DFT results

1. amorphous InGaZnO$_{4}$, O atom (of a hydroxyl; neighbours Zn at 2.04 Å (which has 4 O), Zn at 2.09 Å (5 O), In at 2.15 Å (6 O); H at 0.987 Å; 0.99 Å from the defect) at interstitial H (charge +1; as a hydroxyl; nearest metals Zn at 2.4 Å, Zn at 2.5 Å, Zn at 2.6 Å, In at 2.7 Å and Zn at 2.9 Å): LAK ΔSCF on r²SCAN geometries (remark: a learned potential made the glass; includes a lasting rearrangement of the glass; without the cell's charged background, about 0.2 eV higher per unit of positive charge) E$_{B}$(O 1s) − ⟨E$_{B}$(O 1s, defect-free film)⟩ 1.57 eV